| crystal | space group | case | theory | remark | photon energy at α = 1 × 10⁴ cm⁻¹ [eV] |
|---|---|---|---|---|---|
| Bi2TiO5 | Cmc2_1, #36 | - | r2SCAN with independent particles and HSE06's gap, where absorption reaches 1 per μm | - | 3.99 |
| CuMnO2 | C2/m, #12 | gap: HSE06, wavelength: 589, thickness: 50 | r2SCAN+U with independent particles and HSE06's gap, where absorption reaches 1 per μm | by direct transitions alone, 0.44 eV above the indirect gap | 2.47 |
| LuMoO4 | C2/c, #15 | - | r2SCAN with independent particles and HSE06's gap, where absorption reaches 1 per μm | by direct transitions alone, 0.44 eV above the indirect gap | 1.95 |
| Sr2V3O9 | Cc, #9 | gap: HSE06, wavelength: 270, thickness: 500 | r2SCAN+U with independent particles and HSE06's gap, where absorption reaches 1 per μm | 0.92 eV above the gap | 4.03 |
| ordered Al2CSe0.5S0.5 | P3m1, #156 | - | r2SCAN with independent particles and HSE06's gap, where absorption reaches 1 per μm | by direct transitions alone, 0.75 eV above the indirect gap | 4.01 |
| chalcopyrite copper gallium disulfide | - | - | r2SCAN with independent particles and HSE06's gap, where absorption reaches 1 per μm | - | 2.26 |
| CuBe2GaSe4 | I-42m | - | r2SCAN with independent particles and HSE06's gap, where absorption reaches 1 per μm | by direct transitions alone, 0.10 eV above the indirect gap | 2.86 |
| wurtzite-derived zinc titanium nitride | - | - | r2SCAN with independent particles and HSE06's gap, where absorption reaches 1 per μm | by direct transitions alone, 0.45 eV above the indirect gap | 4.04 |
| La2PtO4 | Cmce, #64 | gap: HSE06, wavelength: 193, thickness: 500 | r2SCAN with independent particles and HSE06's gap, where absorption reaches 1 per μm | 0.70 eV above the gap | 2.65 |